Computed values

According to r²SCAN+rVV10, a 4-atom Sb cluster on α-cristobalite SiO2(101) with 2.4 OSiMe3 and 2.4 OH per nm² (lowest flat-lying form) (remark: the flat form isn't level) has a r$_{min}$(Sb-Sb) within the cluster of 2.77 Å, a nearest-neighbor distance to a surface H atom of 3.20 Å, a total Bader charge of the cluster of 0.07 e, a net spin magnetization of the cluster by Hirshfeld partitioning of 0.0 Bohr magnetons and an adhesion energy of the cluster to the support, without cluster relaxation energy (positive = attractive) of 0.42 eV.